First-principles data

With r2SCAN+rVV10 with HSE06 band edges, we obtain for a tin substitutional on indium (Sn_In) in InAlSb₂ in R3m, #160 (remark: further charges may be stable) a no. of unpaired electrons for defect charge +1 of 0.00 and a no. of unpaired electrons for defect charge 0 of 1. With r2SCAN with HSE06 band edges, we obtain for a zinc monovacancy (v_Zn) in BaZn₃V₂O₈(OH)₂ in R-3m, #166 (under the most favorable growth conditions for the defect) (remark: By its imaginary polar vibration the perfect crystal would distort at 0 K, and these numbers are for the undistorted form) a defect formation energy with E_F halfway between the VBM and CBM of 0.99 eV. Calculations on the (100) lithium dihydrogen phosphite surface in Pna2₁, #33 (terminated by O over Li, from the bulk band edges) with DFT-HSE06 yield an ionisation energy of 8.33 eV. Calculations on a hydrogen interstitial defect (Hᵢ) in Ba₄TiSb₄ in P4₂/nmc, #137 with r2SCAN+rVV10 with HSE06 band edges yield a no. of unpaired electrons for defect charge +1 of 0.00, a no. of unpaired electrons for defect charge 0 of 1 and a no. of unpaired electrons for defect charge -1 of 0.00.